Simulation summary

a collision-limit estimate on CCSD(T)//PBE0-D3(BJ) predicts that the gas-phase reaction GeCl2(NH2)2 → GeCl(NH2)2 + Cl (remark: not checked against measurements) has a log10 of an upper bound on the high-pressure rate constant in s⁻¹ (200 °C) of -26.9, a log10 of an upper bound on the high-pressure rate constant in s⁻¹ (300 °C) of -19.1 and a log10 of an upper bound on the high-pressure rate constant in s⁻¹ (400 °C) of -13.7. r²SCAN predicts that an O atom (bonded to 3 In; to 3 In and 1 Zn without the defect; 2.48 Å from the defect) at an O vacancy (charge +2; the missing O was bonded to 2 In and 1 Zn; nearest metals In at 2.2 Å, Zn at 2.3 Å, In at 2.4 Å, Ga at 3.2 Å and In at 3.5 Å) in amorphous InGaZnO4 of low density (4.75 g/cm³) (remark: not checked against measurements; a learned potential made the glass; includes a lasting rearrangement of the glass; without the cell's charged background, about 0.2 eV higher per unit of positive charge; with the core hole its sign may differ) has an initial-state O 1s binding-energy shift (relative to its element's mean in the defect-free film) of 0.62 eV and an initial-state O 1s binding-energy shift (relative to the same atom without the defect) of 0.52 eV. r²SCAN+rVV10 predicts that a C atom (in a molecule with no bond to the surface; bonded to 3 H and C; C-C 1.52 Å) of intact adsorbed Hf(NEtMe)4 on α-cristobalite SiO2(101) with 4.9 single silanols per nm² (coverage 0.61 per nm²) (remark: at best metastable, as a reacted form is lower) has a bond length C-H of 1.09 Å and a height above the adsorbate-free surface's top heavy atom of 5.6 Å. r²SCAN predicts that decohesion between adjacent (111) planes in nickel disilicide (NiSi2) (Fm-3m) (C1 (fluorite) crystal structure) (remark: this method missed its lab check; leaves out plastic flow and lattice trapping) has a Griffith mode-I fracture toughness (lowest over the crack front's directions) of 0.66 MPa m^0.5 and a Griffith mode-I fracture toughness (highest over the crack front's directions) of 0.69 MPa m^0.5. r²SCAN gives titanium nitride (TiN) (Fm-3m) (tensile axis ∥ [221], all other σ_ij = 0) a transverse strain (perpendicular to the load and to [1-10], at 1% tensile strain) of -0.2 %, a transverse strain (perpendicular to the load and to [1-10], at 2.5% tensile strain) of -0.4 %, a transverse strain (perpendicular to the load and to [1-10], at 5% tensile strain) of -0.9 %, a transverse strain (perpendicular to the load and to [1-10], at 7.5% tensile strain) of -1.4 %, a transverse strain (perpendicular to the load and to [1-10], at 10% tensile strain) of -1.9 % and a transverse strain (perpendicular to the load and to [1-10], at 12.5% tensile strain) of -2.3 %. DD-RSH-CAM gives a Ta dopant on an In site (Ta_In) in ZB indium phosphide a highest stable charge of 2 e and a lowest stable charge of 0.00 e. r²SCAN gives a complex of a H interstitial and a C dopant on a N site (H_i–C_N) in beta-silicon nitride (P6_3/m) (ground-state structure at each charge state q) (remark: not checked against measurements) a relaxation volume (charge 0) of 4.3 Å³, a slope of the formation energy with tensile biaxial strain in the (001) plane (charge 0) of -97 meV/%, a slope of the formation energy with tensile strain under uniaxial stress along [100] (charge 0, minimum over orientations) of -70 meV/% and a slope of the formation energy with tensile strain under uniaxial stress along [100] (charge 0, maximum over orientations) of 23 meV/%. PBE0-D3(BJ)//ωB97X-D3(BJ) predicts that the gas-phase dissociative electron attachment e⁻ + AlF3(py) → AlF3⁻ + pyridine (py: pyridine) (remark: not checked against measurements) has a thermochemical threshold energy at 0 K of 0.79 eV. r²SCAN+rVV10//rev-vdW-DF2 gives the splitting of Al(C2H5)2* into Al(C2H5)* and C2H5* on the Al3Ta(110) surface with aluminum as the outermost layer (remark: this method puts whole depositions too far uphill) a reaction energy (each species adsorbed separately) of 0.29 eV. r²SCAN-D4//ωB97X-D3(BJ) gives gaseous Ta(OMe)3 (name: trimethoxotantalum) (remark: not checked against measurements; the ion is at best metastable) an adiabatic electron affinity of -0.26 eV and an anion vertical detachment energy of 0.36 eV. transition-state theory on r²SCAN+rVV10 gives the reaction O-H* + HfCp2Cl2 → O-Hf(C5H5)2Cl* + HCl (HfCp2Cl2 = dichlorobis(cyclopentadienyl)hafnium) on Cu2O(100) with 5.6 bridging OH/nm² (model of native copper oxide) (1.43 nm² surface unit cell, gas-phase pressure of 10 Pa) (remark: this method missed its lab check on sticking probabilities) a log10 of the net rate per site in s⁻¹, ignoring competing reactions (150 °C) of 4.1, a log10 of the net rate per site in s⁻¹, ignoring competing reactions (250 °C) of 4.0, a log10 of the net rate per site in s⁻¹, ignoring competing reactions (350 °C) of 3.6 and a log10 of the net rate per site in s⁻¹, ignoring competing reactions (450 °C) of 3.0. transition-state theory on ωB97M-V//PBE0-D3(BJ) gives the gas-phase reaction TeH(vinyl) → TeH2 + C2H2 (remark: not checked against measurements; spin-contaminated) a log10 of the high-pressure rate constant in s⁻¹ (200 °C) of -12.8, a log10 of the high-pressure rate constant in s⁻¹ (300 °C) of -8.0 and a log10 of the high-pressure rate constant in s⁻¹ (400 °C) of -4.6. B2GP-PLYP-D3(BJ)//ωB97X-D3(BJ) gives the gas-phase dissociative ionization e⁻ + VEtCl3 → VCl3 + C2H5⁺ + 2 e⁻ (remark: not checked against measurements; spin-contaminated) a thermochemical threshold energy at 0 K of 9.76 eV. transition-state theory on optB88-vdW//r²SCAN+rVV10 predicts that MoCl5 adsorbed on a full inhibitor layer of butyl(dimethylamino)dimethylsilane (bound by SiMe2(nBu)(NMe2) → SiC8H20N* + ½ H2; 2.0 per nm²) on clean W(110) (1.48 nm² surface unit cell, gas-phase pressure of 10 Pa) (remark: not checked against measurements; its electronic state is in doubt; the inhibitors move aside, over an unknown barrier; with estimated vibrations) has a log10 of the equilibrium fractional coverage by the intact molecule, ignoring reactions (400 °C) of 0.0. transition-state theory with Eckart tunneling on PW6B95-D3(BJ)//ωB97X-D3(BJ) predicts that the gas-phase abstraction RhCl(PF3)2 + CH3 → Rh(PF3)2 + CH3Cl (remark: not checked against measurements) has a log10 of the rate constant in cm³ molecule⁻¹ s⁻¹ (100 °C, high-pressure limit) of -15.2, a log10 of the rate constant in cm³ molecule⁻¹ s⁻¹ (200 °C, high-pressure limit) of -14.8, a log10 of the rate constant in cm³ molecule⁻¹ s⁻¹ (300 °C, high-pressure limit) of -14.5 and a log10 of the rate constant in cm³ molecule⁻¹ s⁻¹ (400 °C, high-pressure limit) of -14.2. LAK on r²SCAN geometries predicts that an O atom (bonded to 1 In, 1 Ga and 2 Zn at 1.88 to 2.25 Å) in a-InGaZnO (In:Ga:Zn = 2:2:1) (undefected host, quenched structure no. 2) (remark: such values missed their lab check; a learned potential made the glass) has a quadrupole coupling C_Q of ¹⁷O of -1.87 MHz.